Relaxed structures from a DFT study of these cases:
- F on N's site with added H near the interface of Si3N4 on the polar faces of GaN
- F on N's site near the interface of Si3N4 on the polar faces of GaN

They can include metastable forms and reference structures, such as a clean host or a free molecule. Learned potentials proposed many of the starting structures, and made any amorphous part.

A periodic cell (FGa75H22N145Si50, charge +3), relaxed in r2SCAN:
293
Lattice="11.4786 0 0 -0.4415 11.4701 0 -0.2932 -0.2245 23.9293" pbc="T T T"
H 7.23 10.278 0.03
N 10.157 1.23 0.444
N 0.03 6.626 0.552
N 9.182 4.402 0.694
N 1.683 0.43 0.847
N 6.991 1.964 0.813
N 3.837 2.712 0.842
N 0.76 3.564 0.841
N 6.129 4.98 0.771
N 2.165 8.853 0.828
N 10.534 9.629 0.784
N 4.299 11.091 0.783
N 3.054 5.773 0.879
N 8.3 7.35 0.94
N 5.264 8.077 0.901
N 7.412 10.396 1.017
Ga 8.738 2.496 1.237
Ga 0.399 1.677 1.347
Ga 10.131 7.834 1.342
Ga 9.227 10.968 1.299
Ga 6.524 0.268 1.436
Ga 3.371 0.899 1.445
Ga 5.686 3.171 1.399
Ga 10.95 4.872 1.415
Ga 4.751 6.26 1.405
Ga 1.781 7.028 1.357
Ga 0.838 10.178 1.37
Ga 2.579 4.08 1.458
Ga 7.843 5.554 1.461
Ga 3.913 9.336 1.482
Ga 6.996 8.609 1.563
N 0.352 1.736 3.335
N 8.792 2.498 3.275
N 10.963 4.827 3.347
N 10.099 7.84 3.322
N 9.215 10.93 3.294
N 6.527 0.189 3.401
N 3.469 0.943 3.404
N 5.646 3.256 3.371
N 2.565 3.997 3.41
N 7.871 5.544 3.398
N 4.81 6.313 3.389
N 1.688 7.086 3.355
N 3.903 9.359 3.41
N 0.809 10.117 3.358
N 6.998 8.605 3.48
Ga 7.004 1.99 3.93
Ga 1.677 0.445 3.962
Ga 10.09 1.228 3.967
Ga 3.893 2.727 4.011
Ga 0.8 3.501 3.979
Ga 9.21 4.256 3.965
Ga 6.09 5.022 4.002
Ga 3.018 5.801 3.962
Ga -0.053 6.596 3.999
Ga 8.348 7.33 4.008
Ga 5.216 8.079 4.041
Ga 2.116 8.858 4.004
Ga 10.527 9.644 3.953
Ga 7.452 10.428 3.984
Ga 4.337 11.152 4.038
N 6.993 1.978 5.925
N 9.212 4.259 5.949
N 3.015 5.798 5.947
N 10.525 9.64 5.936
N 1.681 0.45 5.954
N 10.092 1.208 5.95
N 3.892 2.735 5.976
N 0.804 3.501 5.952
N 6.101 5.023 5.965
N -0.068 6.573 5.969
N 8.336 7.337 5.996
N 5.212 8.089 5.994
N 2.121 8.869 5.968
N 7.447 10.413 5.958
N 4.334 11.152 5.996
Ga 8.752 2.458 6.533
Ga 7.865 5.525 6.506
Ga 6.975 8.638 6.527
Ga 6.544 0.202 6.572
Ga 3.437 0.957 6.597
Ga 0.378 1.722 6.598
Ga 5.658 3.23 6.565
Ga 2.571 4.015 6.577
Ga 10.989 4.779 6.559
Ga 4.77 6.293 6.579
Ga 1.715 7.081 6.573
Ga 10.122 7.876 6.56
Ga 3.88 9.37 6.591
Ga 0.808 10.149 6.596
Ga 9.212 10.902 6.583
N 8.741 2.448 8.524
N 5.655 3.231 8.538
N 7.875 5.535 8.517
N 4.783 6.282 8.549
N 1.708 7.082 8.534
N 6.979 8.625 8.533
N 3.881 9.35 8.547
N 6.537 0.18 8.557
N 3.438 0.958 8.568
N 0.383 1.721 8.592
N 2.566 4.013 8.554
N 10.984 4.777 8.552
N 10.102 7.892 8.58
N 0.807 10.14 8.587
N 9.208 10.894 8.565
Ga 8.317 7.348 8.835
Ga 9.207 4.218 8.96
Ga 6.101 5.002 9.13
Ga -0.044 6.586 9.12
Ga 5.205 8.076 9.117
Ga 10.095 1.204 9.166
Ga 6.964 1.963 9.153
Ga 3.88 2.739 9.193
Ga 0.836 3.496 9.229
Ga 3.001 5.789 9.178
Ga 2.124 8.857 9.204
Ga 7.441 10.406 9.163
Ga 4.304 11.135 9.158
Ga 1.704 0.436 9.262
Ga 10.544 9.69 9.262
H 9.251 5.439 10.589
F 8.288 7.349 11.034
N 10.059 1.259 11.115
N 6.984 1.984 11.138
N 9.199 4.532 11.067
N 6.076 4.968 11.102
N 2.986 5.792 11.135
N -0.061 6.633 11.06
N 5.235 8.043 11.067
N 7.446 10.403 11.15
N 4.277 11.096 11.105
N 3.871 2.746 11.157
N 0.828 3.519 11.243
N 2.136 8.836 11.174
N 1.712 0.436 11.254
N 10.555 9.785 11.315
Ga 6.458 0.177 11.715
Ga 8.742 2.478 11.707
Ga 11.063 4.87 11.74
Ga 4.742 6.263 11.716
Ga 5.608 3.173 11.792
Ga 1.714 7.058 11.826
Ga 10.371 8 11.844
Ga 6.832 8.748 11.781
Ga 3.906 9.3 11.755
Ga 3.478 0.961 11.866
Ga 0.357 1.706 11.863
Ga 2.608 4.04 11.939
Ga 9.129 11.023 11.911
Ga 7.628 5.425 11.978
Ga 0.984 10.148 12.039
H 3.741 1.103 13.436
H 0.177 1.498 13.389
N 6.125 0.002 13.544
N 8.96 2.992 13.501
N 10.835 5.205 13.627
N 5.056 6.083 13.587
N 10.021 7.815 13.642
N 7.001 8.241 13.556
N 8.125 5.794 13.699
N 1.413 7.142 13.736
N 4.078 8.676 13.732
N 2.952 4.294 13.798
N 9.05 0.008 13.918
N 5.575 3.127 13.852
N 1.586 9.823 13.952
H 6.545 3.366 14.089
H 0.014 4.529 14.086
Si 9.213 4.579 14.12
H 4.288 9.607 14.131
Si 8.427 7.459 14.183
Si 5.495 7.593 14.213
Si -0.177 6.833 14.32
Si 4.555 4.642 14.369
H 0.475 2.639 14.482
Si 2.402 8.346 14.498
H 9.356 10.999 14.487
Si 5.599 1.324 14.594
Si 6.982 11.199 14.63
Si 8.855 1.744 14.704
N 0.563 3.406 15.149
N 7.278 1.402 15.255
Si 2.189 3.91 15.283
Si 0.907 10.601 15.256
N 1.529 0.809 15.491
N 10.68 10.635 15.666
N 3.386 2.739 15.833
N 9.22 4.299 15.764
N 4.668 0.456 15.896
N 10.12 1.835 15.878
N 5.714 7.657 15.902
N 8.487 7.886 15.859
N 6.605 10.181 15.914
N -0.381 6.789 16.034
N 4.718 4.836 16.083
Si 10.642 3.444 16.207
N 2.822 8.04 16.162
Si -0.093 0.792 16.283
Si 3.025 1.18 16.279
H 9.023 5.066 16.398
N 1.96 5.264 16.394
Si 7.051 8.604 16.464
Si 9.814 7.59 16.928
Si 4.389 7.927 16.912
N 1.299 10.019 16.884
Si 5.283 10.868 16.934
Si 4.549 3.342 16.989
H 6.454 2.082 17.089
Si 3.455 5.397 17.212
Si 0.515 5.746 17.183
Si -0.355 10.192 17.302
N 4.258 9.577 17.521
N -0.384 4.207 17.63
Si 2.52 9.169 17.618
N 5.702 2.361 17.721
H 6.823 6.039 17.841
N 2.591 1.358 17.917
N 10.31 8.917 17.948
N -0.14 0.315 17.992
N 9.403 6.425 18.092
N 4.079 6.699 18.102
N 6.855 0.121 18.172
N 3.497 4 18.189
N 7.093 8.771 18.16
H 2.068 0.609 18.346
N 0.612 6.751 18.597
H 8.703 2.149 18.765
Si 7.931 5.985 18.81
Si 2.681 2.728 18.942
Si 7.378 10.367 18.895
N 9.658 2.204 19.105
Si 10.069 3.883 19.076
Si 5.904 1.275 19.166
N 8.366 4.422 19.349
N 2.114 8.852 19.338
Si 10.37 0.684 19.423
Si 10.574 6.51 19.389
N 8.987 10.674 19.501
Si 6.509 8.125 19.735
Si 10.114 9.298 19.661
Si 4.289 6.274 19.84
N 4.981 -0.079 19.952
N 1.316 3.027 19.973
Si 1.614 7.269 19.957
N 3.847 2.283 20.096
N 10.942 4.976 20.086
N 5.435 4.896 20.168
N 2.576 5.86 20.273
N 7.504 6.859 20.255
N 9.9 7.77 20.323
N 4.9 7.923 20.275
N 6.649 9.754 20.326
N 6.417 2.468 20.376
Si 7.123 4.035 20.45
N 2.148 0.321 20.501
Si 1.141 4.652 20.626
N -0.022 9.89 20.603
Si 1.722 10.067 20.591
Si 3.782 0.731 20.798
Si 4.906 3.361 20.761
Si 4.784 9.731 20.814
N 10.994 0.935 21.134
Si 1.135 1.595 21.06
H -0.382 10.702 21.123
Si 8.698 7.372 21.485
H 0.17 8.233 21.529
N 0.709 7.367 21.567
N 3.139 9.875 21.681
Si 7.264 10.096 21.928
N 8.365 0.288 22.142
N 7.364 4.303 22.185
N 0.783 4.829 22.332
N 8.209 8.747 22.333
N 4.515 3.635 22.415
N 9.551 6.025 22.371
N 5.532 10.143 22.413
H 7.558 0.837 22.463
N 4.08 0.938 22.474
Si 9.803 1.259 22.496
N 1.677 2.296 22.544
N 10.121 3.034 22.523
H 5.489 6.123 22.572
Si -0.159 6.235 22.653
Si 8.97 4.396 22.843
Si 5.785 4.724 22.946
Si 3.428 2.403 23.048
Si 0.382 3.35 23.045
Si 4.051 10.825 22.961
H 1.931 8.625 23.735
H 10.165 9.383 23.691
H 5.016 7.909 23.81
H 7.949 7.277 23.858

A periodic cell (FGa75H22N145Si50, charge +3), relaxed in r2SCAN:
293
Lattice="11.4786 0 0 -0.4415 11.4701 0 -0.2932 -0.2245 23.9293" pbc="T T T"
H 7.236 10.294 0.03
N 10.158 1.234 0.445
N 0.031 6.632 0.551
N 9.184 4.406 0.693
N 1.685 0.437 0.849
N 6.992 1.971 0.806
N 3.839 2.717 0.842
N 0.76 3.568 0.842
N 6.13 4.986 0.767
N 2.168 8.86 0.83
N 10.537 9.637 0.785
N 4.302 11.096 0.785
N 3.056 5.78 0.88
N 8.304 7.358 0.938
N 5.267 8.084 0.9
N 7.415 10.405 1.018
Ga 8.739 2.502 1.238
Ga 0.4 1.682 1.349
Ga 10.134 7.842 1.343
Ga 9.23 10.976 1.302
Ga 6.527 0.277 1.437
Ga 3.374 0.905 1.447
Ga 5.689 3.176 1.399
Ga 10.951 4.879 1.414
Ga 4.755 6.267 1.403
Ga 1.783 7.035 1.356
Ga 0.841 10.185 1.371
Ga 2.581 4.086 1.456
Ga 7.844 5.562 1.456
Ga 3.917 9.342 1.484
Ga 6.999 8.617 1.562
N 0.355 1.746 3.337
N 8.797 2.508 3.27
N 10.969 4.837 3.344
N 10.104 7.851 3.323
N 9.22 10.944 3.296
N 6.533 0.202 3.402
N 3.475 0.952 3.406
N 5.654 3.266 3.37
N 2.571 4.005 3.408
N 7.876 5.555 3.39
N 4.817 6.323 3.387
N 1.693 7.096 3.357
N 3.91 9.37 3.412
N 0.815 10.128 3.358
N 7.003 8.617 3.478
Ga 7.014 2.002 3.937
Ga 1.682 0.457 3.963
Ga 10.092 1.243 3.974
Ga 3.901 2.738 4.01
Ga 0.805 3.511 3.978
Ga 9.213 4.267 3.961
Ga 6.099 5.032 4.002
Ga 3.026 5.809 3.956
Ga -0.048 6.605 3.999
Ga 8.35 7.338 4.005
Ga 5.223 8.088 4.04
Ga 2.122 8.871 4.001
Ga 10.532 9.658 3.95
Ga 7.457 10.439 3.985
Ga 4.345 11.163 4.039
N 7.01 1.994 5.928
N 9.219 4.275 5.933
N 3.027 5.808 5.943
N 10.532 9.663 5.932
N 1.69 0.465 5.955
N 10.095 1.23 5.955
N 3.903 2.748 5.974
N 0.812 3.514 5.95
N 6.113 5.035 5.963
N -0.061 6.587 5.975
N 8.339 7.35 5.99
N 5.22 8.102 5.994
N 2.131 8.885 5.967
N 7.456 10.428 5.958
N 4.346 11.166 5.997
Ga 7.881 5.532 6.517
Ga 10.12 7.899 6.54
Ga 6.984 8.653 6.525
Ga 6.558 0.222 6.576
Ga 3.448 0.972 6.595
Ga 0.383 1.735 6.599
Ga 8.764 2.491 6.564
Ga 5.671 3.242 6.566
Ga 2.58 4.025 6.572
Ga 10.983 4.781 6.558
Ga 4.784 6.303 6.574
Ga 1.731 7.095 6.552
Ga 3.891 9.385 6.59
Ga 0.815 10.165 6.591
Ga 9.217 10.925 6.585
N 8.762 2.505 8.538
N 5.67 3.242 8.536
N 10.998 4.795 8.541
N 7.884 5.56 8.511
N 4.792 6.295 8.546
N 1.737 7.102 8.53
N 6.988 8.645 8.53
N 3.893 9.366 8.549
N 6.553 0.201 8.56
N 3.452 0.973 8.566
N 0.392 1.733 8.592
N 2.581 4.024 8.551
N 10.109 7.92 8.561
N 0.818 10.155 8.588
N 9.216 10.919 8.569
Ga 8.323 7.363 8.83
Ga -0.021 6.606 9.002
Ga 9.219 4.29 9.106
Ga 6.117 5.013 9.124
Ga 5.218 8.088 9.112
Ga 10.093 1.239 9.178
Ga 6.994 1.987 9.166
Ga 3.901 2.752 9.191
Ga 0.845 3.51 9.216
Ga 3.02 5.795 9.164
Ga 2.137 8.877 9.193
Ga 7.451 10.424 9.166
Ga 4.322 11.154 9.153
Ga 1.717 0.456 9.254
Ga 10.551 9.714 9.252
H 10.215 6.405 10.756
N -0.284 6.621 10.997
F 8.283 7.364 11.017
N 10.069 1.262 11.127
N 6.999 1.973 11.148
N 9.212 4.368 11.056
N 6.122 4.981 11.092
N 2.993 5.788 11.131
N 5.236 8.046 11.065
N 4.282 11.096 11.102
N 1.745 0.451 11.245
N 3.899 2.765 11.156
N 0.851 3.511 11.235
N 2.121 8.822 11.175
N 7.454 10.401 11.155
N 10.583 9.853 11.322
Ga 6.469 0.187 11.717
Ga 8.774 2.551 11.698
Ga 10.993 4.744 11.745
Ga 4.798 6.249 11.709
Ga 3.92 9.308 11.747
Ga 5.649 3.19 11.788
Ga 7.793 5.412 11.816
Ga 6.838 8.744 11.782
Ga 3.507 0.982 11.861
Ga 0.364 1.693 11.855
Ga 2.616 4.024 11.943
Ga 1.845 7.068 11.892
Ga 9.115 11.066 11.924
Ga 10.426 8.143 11.953
Ga 1.015 10.189 12.043
H 3.751 1.111 13.436
H 0.215 1.489 13.386
N 6.115 -0.014 13.543
N 8.957 2.96 13.545
N 10.822 5.187 13.617
N 8.122 5.778 13.621
N 5.02 6.083 13.59
N 6.986 8.236 13.56
N 1.385 7.149 13.725
N 10.011 7.811 13.684
N 4.061 8.677 13.728
N 2.939 4.287 13.8
N 9.041 -0.008 13.933
N 5.573 3.125 13.855
N 1.572 9.827 13.956
H 6.542 3.367 14.094
H -0.003 4.512 14.086
Si 9.175 4.561 14.118
H 4.276 9.61 14.121
Si 8.396 7.418 14.173
Si 5.479 7.586 14.21
Si -0.199 6.799 14.327
Si 4.549 4.632 14.369
H 0.456 2.631 14.483
Si 2.392 8.36 14.507
H 9.343 10.978 14.502
Si 5.592 1.314 14.591
Si 6.968 11.181 14.633
Si 8.842 1.723 14.723
N 0.545 3.401 15.149
N 7.261 1.378 15.267
Si 2.175 3.897 15.283
Si 0.891 10.604 15.264
N 1.516 0.808 15.501
N 10.666 10.636 15.673
N 3.376 2.73 15.834
N 9.207 4.323 15.771
N 4.655 0.444 15.895
N 10.102 1.831 15.906
N 5.695 7.646 15.9
N 8.464 7.844 15.857
N 6.594 10.162 15.916
N -0.386 6.772 16.036
N 4.711 4.827 16.084
Si 10.62 3.445 16.206
N 2.805 8.035 16.159
Si -0.106 0.792 16.3
Si 3.018 1.173 16.283
H 9.035 5.094 16.406
N 1.951 5.255 16.392
Si 7.038 8.584 16.463
Si 9.8 7.575 16.926
Si 4.374 7.918 16.911
N 1.286 10.01 16.885
Si 5.274 10.858 16.933
Si 4.541 3.333 16.989
H 6.441 2.068 17.085
Si 3.446 5.387 17.21
Si 0.509 5.731 17.19
Si -0.368 10.184 17.305
N 4.244 9.567 17.519
N 11.085 4.197 17.631
Si 2.508 9.166 17.623
N 5.693 2.35 17.72
H 6.816 6.03 17.843
N 2.586 1.349 17.922
N 10.295 8.906 17.943
N -0.144 0.304 18.004
N 9.397 6.415 18.094
N 4.063 6.692 18.1
N 6.846 0.11 18.171
N 3.488 3.991 18.189
N 7.084 8.759 18.159
H 2.06 0.602 18.35
N 0.606 6.744 18.597
H 8.706 2.137 18.748
Si 7.923 5.976 18.812
Si 2.673 2.721 18.945
Si 7.369 10.356 18.893
N 9.651 2.195 19.116
Si 10.063 3.873 19.08
Si 5.898 1.266 19.165
N 8.36 4.412 19.349
N 2.105 8.846 19.339
Si 10.363 0.674 19.432
Si 10.567 6.501 19.39
N 8.979 10.664 19.502
Si 6.503 8.115 19.736
Si 10.106 9.289 19.659
Si 4.281 6.266 19.839
N 4.974 -0.086 19.952
N 1.308 3.021 19.974
Si 1.608 7.263 19.958
N 3.838 2.279 20.1
N 10.937 4.969 20.087
N 5.429 4.89 20.164
N 2.569 5.853 20.273
N 7.499 6.851 20.256
N 9.894 7.762 20.323
N 4.892 7.914 20.274
N 6.641 9.745 20.325
N 6.409 2.46 20.375
Si 7.12 4.024 20.45
N 2.141 0.316 20.505
Si 1.135 4.646 20.627
N -0.03 9.884 20.6
Si 1.716 10.062 20.594
Si 3.776 0.726 20.8
Si 4.901 3.356 20.76
Si 4.778 9.725 20.815
N 10.989 0.928 21.14
Si 1.13 1.59 21.063
H -0.39 10.695 21.12
Si 8.694 7.365 21.485
H 0.165 8.23 21.527
N 0.705 7.364 21.566
N 3.134 9.871 21.683
Si 7.26 10.09 21.928
N 8.362 0.282 22.145
N 7.362 4.298 22.183
N 0.78 4.827 22.333
N 8.206 8.741 22.332
N 4.513 3.633 22.413
N 9.549 6.023 22.371
N 5.528 10.139 22.412
H 7.555 0.831 22.468
N 4.077 0.936 22.474
Si 9.8 1.256 22.5
N 1.674 2.295 22.545
N 10.12 3.031 22.523
H 5.488 6.121 22.565
Si -0.161 6.234 22.655
Si 8.969 4.393 22.842
Si 5.783 4.724 22.943
Si 3.427 2.403 23.048
Si 0.379 3.349 23.047
Si 4.05 10.825 22.963
H 1.935 8.632 23.736
H 10.169 9.391 23.693
H 5.019 7.918 23.809
H 7.954 7.292 23.856

A periodic cell (FGa75H22N145Si50, charge +3), relaxed in r2SCAN:
293
Lattice="11.4786 0 0 -0.4415 11.4701 0 -0.2932 -0.2245 23.9293" pbc="T T T"
H 7.227 10.276 0.026
N 10.157 1.231 0.444
N 0.031 6.625 0.555
N 9.184 4.402 0.699
N 1.686 0.428 0.842
N 6.994 1.965 0.821
N 3.838 2.712 0.841
N 0.76 3.565 0.843
N 6.131 4.981 0.772
N 2.167 8.854 0.824
N 10.537 9.63 0.776
N 4.3 11.091 0.783
N 3.057 5.774 0.873
N 8.3 7.347 0.943
N 5.264 8.079 0.896
N 7.412 10.396 1.012
Ga 8.742 2.496 1.236
Ga 0.403 1.675 1.339
Ga 1.785 7.029 1.35
Ga 10.132 7.836 1.333
Ga 9.227 10.966 1.29
Ga 6.524 0.265 1.431
Ga 3.373 0.9 1.443
Ga 5.684 3.172 1.394
Ga 10.95 4.873 1.417
Ga 4.752 6.263 1.4
Ga 0.84 10.177 1.366
Ga 2.583 4.082 1.453
Ga 7.844 5.551 1.466
Ga 3.914 9.337 1.48
Ga 6.995 8.61 1.558
N 0.357 1.733 3.327
N 8.794 2.499 3.286
N 1.694 7.088 3.349
N 10.101 7.843 3.313
N 9.215 10.926 3.287
N 6.527 0.185 3.396
N 3.471 0.943 3.403
N 5.645 3.257 3.365
N 2.571 3.999 3.405
N 10.964 4.826 3.356
N 7.875 5.542 3.409
N 4.811 6.316 3.385
N 3.905 9.359 3.409
N 0.812 10.117 3.354
N 6.998 8.607 3.475
Ga 6.997 1.986 3.916
Ga 10.53 9.645 3.949
Ga 1.681 0.443 3.961
Ga 10.098 1.22 3.955
Ga 3.895 2.727 4.01
Ga 0.81 3.495 3.966
Ga 9.213 4.256 3.971
Ga 6.084 5.021 3.995
Ga 3.021 5.803 3.96
Ga -0.047 6.607 3.985
Ga 8.351 7.339 3.998
Ga 5.219 8.08 4.042
Ga 2.119 8.86 4.002
Ga 7.453 10.427 3.983
Ga 4.338 11.151 4.037
N 10.105 1.194 5.934
N 6.979 1.971 5.909
N 0.821 3.492 5.936
N 3.015 5.799 5.947
N 10.529 9.64 5.932
N 1.684 0.45 5.952
N 3.897 2.734 5.974
N 9.216 4.258 6.002
N 6.092 5.023 5.958
N -0.059 6.592 5.953
N 8.339 7.349 5.983
N 5.216 8.09 5.996
N 2.125 8.873 5.966
N 7.449 10.414 5.958
N 4.333 11.151 5.994
Ga 8.74 2.405 6.489
Ga 11.043 4.798 6.511
Ga 7.841 5.557 6.474
Ga 6.977 8.641 6.537
Ga 6.54 0.197 6.576
Ga 3.439 0.957 6.601
Ga 0.382 1.72 6.6
Ga 5.659 3.23 6.57
Ga 2.582 4.015 6.581
Ga 4.767 6.297 6.585
Ga 1.723 7.09 6.576
Ga 10.122 7.881 6.563
Ga 3.882 9.371 6.596
Ga 0.81 10.15 6.599
Ga 9.216 10.895 6.588
N 8.737 2.421 8.49
N 5.659 3.234 8.539
N 11.018 4.79 8.52
N 7.879 5.54 8.509
N 1.709 7.086 8.533
N 6.986 8.619 8.539
N 3.883 9.351 8.549
N 6.537 0.181 8.557
N 3.438 0.961 8.569
N 0.38 1.726 8.589
N 2.568 4.015 8.554
Ga 9.241 4.207 8.585
N 4.789 6.281 8.553
N 10.103 7.898 8.574
N 0.807 10.143 8.587
N 9.208 10.896 8.566
Ga 8.328 7.349 8.871
Ga 6.104 4.999 9.149
Ga -0.047 6.599 9.126
Ga 5.207 8.078 9.126
Ga 10.097 1.204 9.183
Ga 6.962 1.965 9.168
Ga 3.881 2.741 9.2
Ga 0.84 3.495 9.241
Ga 3.002 5.791 9.183
Ga 2.125 8.861 9.211
Ga 7.441 10.407 9.171
Ga 4.304 11.137 9.166
Ga 1.703 0.439 9.267
Ga 10.545 9.696 9.272
H 8.947 4.93 10.341
F 8.286 7.341 11.028
N 10.044 1.264 11.123
N 6.978 1.981 11.141
N 6.088 4.984 11.115
N 2.981 5.798 11.136
N -0.07 6.644 11.056
N 5.23 8.048 11.072
N 4.271 11.099 11.109
N 3.864 2.757 11.16
N 0.798 3.542 11.242
N 9.134 4.456 11.221
N 2.129 8.839 11.177
N 7.44 10.406 11.154
N 1.703 0.445 11.252
N 10.546 9.788 11.318
Ga 6.453 0.188 11.72
Ga 8.747 2.55 11.691
Ga 10.992 4.894 11.717
Ga 4.739 6.264 11.72
Ga 5.61 3.179 11.793
Ga 1.702 7.057 11.83
Ga 10.357 8.003 11.846
Ga 6.824 8.756 11.792
Ga 3.899 9.304 11.762
Ga 3.47 0.968 11.869
Ga 0.339 1.72 11.86
Ga 2.587 4.048 11.941
Ga 9.119 11.039 11.919
Ga 7.637 5.458 12.017
Ga 0.975 10.153 12.04
H 3.717 1.103 13.438
H 0.184 1.506 13.388
N 6.119 0.004 13.549
N 8.948 2.981 13.533
N 10.815 5.205 13.626
N 5.044 6.083 13.591
N 10.011 7.813 13.644
N 6.996 8.24 13.562
N 1.403 7.14 13.738
N 4.071 8.675 13.736
N 2.945 4.291 13.8
N 8.101 5.796 13.755
N 9.044 0 13.928
N 5.572 3.126 13.857
N 1.579 9.822 13.954
H 6.544 3.364 14.089
H 0.001 4.529 14.064
Si 9.196 4.571 14.146
H 4.28 9.605 14.138
Si 8.421 7.458 14.199
Si 5.489 7.59 14.218
Si -0.188 6.826 14.32
Si 4.549 4.639 14.371
H 0.466 2.64 14.484
Si 2.394 8.343 14.499
H 9.347 10.986 14.497
Si 5.603 1.325 14.604
Si 6.975 11.195 14.635
Si 8.851 1.737 14.716
N 0.557 3.405 15.155
N 7.273 1.392 15.271
Si 2.181 3.909 15.284
Si 0.903 10.6 15.26
N 1.525 0.808 15.496
N 10.677 10.633 15.674
N 3.381 2.74 15.837
N 9.219 4.301 15.792
N 4.663 0.457 15.901
N 10.116 1.831 15.895
N 5.712 7.654 15.907
N 8.488 7.901 15.869
N 6.596 10.177 15.919
N -0.385 6.791 16.037
N 4.715 4.836 16.086
Si 10.641 3.441 16.215
N 2.819 8.04 16.165
Si -0.095 0.791 16.29
Si 3.021 1.181 16.282
H 9.042 5.077 16.42
N 1.957 5.265 16.396
Si 7.046 8.605 16.47
Si 9.813 7.594 16.934
Si 4.386 7.926 16.913
N 1.299 10.02 16.888
Si 5.278 10.867 16.937
Si 4.545 3.342 16.992
H 6.449 2.082 17.09
Si 3.451 5.397 17.212
Si 0.512 5.746 17.185
Si -0.354 10.192 17.308
N 4.255 9.575 17.526
N -0.38 4.205 17.638
Si 2.518 9.168 17.621
N 5.7 2.362 17.725
H 6.82 6.04 17.846
N 2.591 1.358 17.922
N -0.137 0.313 18.001
N 10.314 8.917 17.958
N 9.401 6.428 18.097
N 4.074 6.699 18.105
N 6.855 0.121 18.175
N 3.494 4.002 18.194
N 7.09 8.771 18.166
H 2.065 0.61 18.349
N 0.61 6.75 18.601
H 8.716 2.147 18.734
Si 7.929 5.986 18.813
Si 2.677 2.73 18.944
Si 7.377 10.367 18.898
N 9.657 2.204 19.113
Si 10.07 3.883 19.08
Si 5.907 1.274 19.166
N 2.111 8.852 19.342
Si 10.369 0.683 19.426
N 8.365 4.423 19.352
Si 10.572 6.511 19.393
N 8.986 10.674 19.507
Si 6.507 8.125 19.738
Si 10.115 9.299 19.667
Si 4.287 6.274 19.841
N 4.98 -0.076 19.954
N 1.311 3.029 19.976
Si 1.613 7.27 19.96
N 3.838 2.289 20.105
N 10.939 4.979 20.092
N 5.435 4.898 20.172
N 2.574 5.861 20.278
N 7.502 6.859 20.26
N 9.899 7.77 20.33
N 4.898 7.923 20.279
N 6.647 9.754 20.329
N 6.413 2.468 20.379
N 2.146 0.322 20.504
Si 7.123 4.033 20.45
Si 1.139 4.654 20.627
N -0.023 9.889 20.614
Si 1.721 10.067 20.594
Si 3.78 0.734 20.798
Si 4.904 3.363 20.763
Si 4.783 9.732 20.814
N 10.993 0.937 21.138
Si 1.135 1.596 21.061
H -0.382 10.702 21.132
Si 8.696 7.374 21.487
H 0.171 8.235 21.535
N 0.709 7.368 21.572
N 3.138 9.875 21.684
Si 7.263 10.097 21.929
N 8.364 0.29 22.142
N 7.364 4.302 22.187
N 0.783 4.83 22.335
N 8.208 8.749 22.338
H 7.554 0.843 22.45
N 4.517 3.636 22.418
N 9.549 6.027 22.377
N 5.531 10.145 22.415
N 4.08 0.939 22.475
Si 9.802 1.261 22.493
N 1.675 2.297 22.546
N 10.12 3.035 22.527
H 5.492 6.125 22.575
Si -0.16 6.235 22.653
Si 8.97 4.397 22.844
Si 5.786 4.726 22.945
Si 3.428 2.404 23.046
Si 0.381 3.352 23.046
Si 4.05 10.826 22.96
H 1.934 8.628 23.73
H 10.169 9.385 23.683
H 5.015 7.912 23.806
H 7.945 7.267 23.859
